Computed values

| Formula | Symmetry | Method | Density [g/cm³] | Energy above competing phases [meV/atom] | Cohesive energy [eV/atom] |
|---|---|---|---|---|---|
| CdHgSrF₆ | P6̄ | r2SCAN+rVV10 | 7.44 | 11 | 3.85 |